Calculated properties

r²SCAN run on Fe3Al2Si3 (P-1) finished: highest LO frequency of the IR-active modes = 522 cm-1
r²SCAN+rVV10 run on MgGaAlTeSe3 (P1) finished: average self-force constant of Mg = 90 N/m, average self-force constant of Ga = 150 N/m, average self-force constant of Al = 166 N/m, average self-force constant of Te = 120 N/m, average self-force constant of Se = 126 N/m
r²SCAN+U run on KCoPO4·H2O (Pc) finished: computed direct band gap = 3.59 eV
r²SCAN + SOC run on Hg2ZnS3 (Cmc21), electrons (remark: The undoped crystal's own electrons and holes change the coefficient by 10 μV/K or more up to 10¹⁸ per cm³ at 900 K, and the second set's often at heavier doping and lower temperature too. Those values hang on the gap, and on giving electrons and holes the same relaxation time. r2SCAN usually makes a gap too narrow. HSE06 gives these bands a gap of 1.25 eV) finished: Seebeck coefficient (1e+18 cm⁻³ doping, 600 K) = -281 μV K⁻¹, Seebeck coefficient (1e+19 cm⁻³ doping, 600 K) = -120 μV K⁻¹
r²SCAN run on Sr2BN2Cl (Pnma), at a temperature of 300 K finished: lattice contribution to the thermal conductivity along a within one grain of size 100 nm = 1.4 W/mK, lattice thermal conductivity along the b axis within a single 100 nm grain = 2.8 W/mK, phonon thermal conductivity in the c direction inside one 100 nm grain = 1.1 W/mK
r²SCAN+U+rVV10 run on CdCl2-type CoCl2, at a temperature of 300 K finished: median speed of heat-carrying phonons along the lowest-κ direction = 1.5 km/s, median phonon lifetime (heat-carrying modes, minimum-κ direction) = 23 ps
r²SCAN + SOC run on layered perovskite Rb2MgF4, p-type carriers (remark: The holes are so heavy that they may hop rather than move in bands, which the calculation assumes) finished: maximum power factor divided by relaxation time at 300 K = 15 ×10¹⁰ W/(m K² s), maximum power factor divided by relaxation time at 600 K = 20 ×10¹⁰ W/(m K² s), maximum power factor divided by relaxation time at 900 K = 23 ×10¹⁰ W/(m K² s)
r²SCAN run on CdGaON (Pca21) finished: energy difference ΔE (non-polar reference minus polar structure) = 167 meV per atom